Simulation summary

| compound | system | functional | remark | result |
|---|---|---|---|---|
| reaction chain-C6* → CCCC* + C2* on Al-terminated γ-TiAl(110) | chain-C6: a chain of bare carbon atoms | harmonic transition-state theory on rev-vdW-DF2 | this method missed its lab check on barriers | log10 k_fwd (s⁻¹) at 200 °C 2.7; log10 k_fwd (s⁻¹) at 300 °C 4.6; log10 k_fwd (s⁻¹) at 400 °C 5.9; log10 of the backward rate constant in site⁻¹ s⁻¹ at 300 °C and unit coverages 8.9 |
| the reaction SiHCH3* → CH3* + SiH* on Si-terminated C49-TiSi2(021) (axes a < c < b) | - | harmonic transition-state theory on rev-vdW-DF2 | this method missed its lab check on barriers | log10 k_fwd (s⁻¹) at 200 °C 0.3; log10 k_fwd (s⁻¹) at 300 °C 2.5; log10 k_fwd (s⁻¹) at 400 °C 4.0; log10 of the backward rate constant in site⁻¹ s⁻¹ at 300 °C and unit coverages -1.2 |
| surface reaction RhI₂_ads → RhI_ads + I_ads on RhAl(110), Al/Rh termination | - | harmonic transition-state theory on r2SCAN+rVV10//rev-vdW-DF2 | the same calculation in rev-vdW-DF2 missed its lab check on barriers | log10 k_fwd (s⁻¹) at 200 °C 6.3; log10 k_fwd (s⁻¹) at 300 °C 7.4; log10 k_fwd (s⁻¹) at 400 °C 8.1; log10 of the backward rate constant in site⁻¹ s⁻¹ at 300 °C and unit coverages 9.6 |
| *CH₂CNC → *CH₂C + *CN on the Al-terminated (100) facet of RuAl | - | harmonic transition-state theory on rev-vdW-DF2 | this method missed its lab check on barriers | log10 k_fwd (s⁻¹) at 200 °C 0.8; log10 k_fwd (s⁻¹) at 300 °C 2.7; log10 k_fwd (s⁻¹) at 400 °C 4.1; log10 of the backward rate constant in site⁻¹ s⁻¹ at 300 °C and unit coverages -0.1 |
| elementary step CCHCHC* → 2CHC* on the Ni(111) surface | - | harmonic transition-state theory on RPBE//rev-vdW-DF2 | - | log10 k_fwd (s⁻¹) at 200 °C -1.6; log10 k_fwd (s⁻¹) at 300 °C 1.1; log10 k_fwd (s⁻¹) at 400 °C 3.0; log10 of the backward rate constant in site⁻¹ s⁻¹ at 300 °C and unit coverages 3.0 |
| reaction Cu(dmap)* → Cu* + dmap* on Cu(111) | dmap: 1-dimethylamino-2-propoxide | harmonic transition-state theory on optB88-vdW//rev-vdW-DF2 | the same calculation in rev-vdW-DF2 missed its lab check on barriers | log10 k_fwd (s⁻¹) at 200 °C 7.3; log10 k_fwd (s⁻¹) at 300 °C 8.2; log10 k_fwd (s⁻¹) at 400 °C 8.9; log10 of the backward rate constant in site⁻¹ s⁻¹ at 300 °C and unit coverages 10.7 |
| reaction of adsorbed W(CH₃) with adsorbed H to give adsorbed W and adsorbed CH₄ on the Si-terminated (112) surface of tetragonal WSi₂ | - | harmonic transition-state theory on RPBE//rev-vdW-DF2 | probably too high; only an estimate, as no saddle converged | log₁₀(k_1/s⁻¹), forward step, per site with θ = 1 for each adsorbed reactant, T = 200 °C -0.2; log₁₀(k_1/s⁻¹), forward step, per site with θ = 1 for each adsorbed reactant, T = 300 °C 2.3; log₁₀(k_1/s⁻¹), forward step, per site with θ = 1 for each adsorbed reactant, T = 400 °C 4.0; log10 of the backward rate constant in site⁻¹ s⁻¹ at 300 °C and unit coverages 8.5 |
| reaction Ir(MeCp)(cod)* → Ir(MeCp)* + cod* on Ir(111) | cod: 1,5-cyclooctadiene | harmonic transition-state theory on optB88-vdW//rev-vdW-DF2 | the same calculation in rev-vdW-DF2 missed its lab check on barriers; DFT didn't follow the whole path | log10 k_fwd (s⁻¹) at 200 °C -3.7; log10 k_fwd (s⁻¹) at 300 °C -0.7; log10 k_fwd (s⁻¹) at 400 °C 1.5; log10 of the backward rate constant in site⁻¹ s⁻¹ at 300 °C and unit coverages -18.6; log10 of the reactive sticking coefficient at 300 °C -6.5 |
| the reaction Ru(CH2CHCH2)2(cod)* + O* → Ru(CH2CHCH2)(CH2CHCH)(cod)* + OH* on Ru(0001) | cod: 1,5-cyclooctadiene | harmonic transition-state theory on RPBE//rev-vdW-DF2 | a lower path, on which other bonds change too, may exist | log₁₀(k_1/s⁻¹), forward step, per site with θ = 1 for each adsorbed reactant, T = 200 °C 1.5; log₁₀(k_1/s⁻¹), forward step, per site with θ = 1 for each adsorbed reactant, T = 300 °C 3.6; log₁₀(k_1/s⁻¹), forward step, per site with θ = 1 for each adsorbed reactant, T = 400 °C 5.1; log10 of the backward rate constant in site⁻¹ s⁻¹ at 300 °C and unit coverages -3.6 |
| transfer of CH₂CHCHCH₂ from adsorbed Rh(CH₂CHCHCH₂) to the Rh(211) surface, leaving a Rh adatom | - | harmonic transition-state theory on r2SCAN+rVV10//rev-vdW-DF2 | the same calculation in rev-vdW-DF2 missed its lab check on barriers; the saddle is mainly another motion than the bond's breaking; the slab's lower magnetic state isn't used | log10 k_fwd (s⁻¹) at 200 °C 9.5; log10 k_fwd (s⁻¹) at 300 °C 10.0; log10 k_fwd (s⁻¹) at 400 °C 10.4; log10 of the backward rate constant in site⁻¹ s⁻¹ at 300 °C and unit coverages 8.6 |
| reaction Ni(CH3CH(CH2)CH3)(tmeda)Cl* → Ni(tmeda)Cl* + CH3CH(CH2)CH3* on Al/Ni-terminated NiAl(110) | tmeda: tetramethylethylenediamine | harmonic transition-state theory on optB88-vdW//rev-vdW-DF2 | the same calculation in rev-vdW-DF2 missed its lab check on barriers | log10 k_fwd (s⁻¹) at 200 °C 1.2; log10 k_fwd (s⁻¹) at 300 °C 3.3; log10 k_fwd (s⁻¹) at 400 °C 4.8; log10 of the backward rate constant in site⁻¹ s⁻¹ at 300 °C and unit coverages -3.7 |
| the reaction CH3CH(CH3)NCHCHNC(CH2)CH3* → CH3CH(CH3)NCHCHN* + CH3CCH2* on Ni/Si-terminated NiSi(111) | - | harmonic transition-state theory on rev-vdW-DF2 | this method missed its lab check on barriers | log10 k_fwd (s⁻¹) at 200 °C 0.1; log10 k_fwd (s⁻¹) at 300 °C 2.5; log10 k_fwd (s⁻¹) at 400 °C 4.2; log10 of the backward rate constant in site⁻¹ s⁻¹ at 300 °C and unit coverages -1.4; log10 of the reactive sticking coefficient at 300 °C 0.0 |
| SiClN(CH₃)₂_ads → SiN(CH₃)₂_ads + Cl_ads step on the Ru/Si-terminated surface of CsCl-type RuSi(110) | - | harmonic transition-state theory on RPBE//rev-vdW-DF2 | - | log10 k_fwd (s⁻¹) at 200 °C 8.0; log10 k_fwd (s⁻¹) at 300 °C 9.1; log10 k_fwd (s⁻¹) at 400 °C 9.9; log10 of the backward rate constant in site⁻¹ s⁻¹ at 300 °C and unit coverages 10.5 |
| CH₃C(CH₂)(CH₃)N(ad) → CH₃C(CH₂)CH₃(ad) + N(ad) on β-Mo₂N(001) (Mo/N-terminated) | - | harmonic transition-state theory on optB88-vdW//rev-vdW-DF2 | the same calculation in rev-vdW-DF2 missed its lab check on barriers | log10 k_fwd (s⁻¹) at 200 °C 6.0; log10 k_fwd (s⁻¹) at 300 °C 7.4; log10 k_fwd (s⁻¹) at 400 °C 8.4; log10 of the backward rate constant in site⁻¹ s⁻¹ at 300 °C and unit coverages 2.7 |
| *CH₂C(CH)NCH → *CHC(CH)NCH + *H on CoSi₂(111) (Si-terminated) | - | harmonic transition-state theory on rev-vdW-DF2 | this method missed its lab check on barriers | log10 k_fwd (s⁻¹) at 200 °C 5.0; log10 k_fwd (s⁻¹) at 300 °C 6.5; log10 k_fwd (s⁻¹) at 400 °C 7.5; log10 of the backward rate constant in site⁻¹ s⁻¹ at 300 °C and unit coverages 8.7 |
| the reaction Ti(CH3CH(CH2)CH3)I3* → TiI3* + CH3CH(CH2)CH3* on Al-terminated Al3Ti(110) | - | harmonic transition-state theory on r2SCAN+rVV10//rev-vdW-DF2 | the same calculation in rev-vdW-DF2 missed its lab check on barriers; may include the slab's own magnetism; the program warned about an electronic state | log10 k_fwd (s⁻¹) at 200 °C 8.3; log10 k_fwd (s⁻¹) at 300 °C 9.1; log10 k_fwd (s⁻¹) at 400 °C 9.6; log10 of the backward rate constant in site⁻¹ s⁻¹ at 300 °C and unit coverages 7.9 |